According to r2SCAN, monoclinic SrAg2IrF8 [P2/m] has an avg. NN distance at the Sr site (8 neighbors) of 2.536 Å.
According to PBEsol, monoclinic SrSe2 [C2/c] has an avg. NN distance at the Sr site (8 neighbors) of 3.153 Å.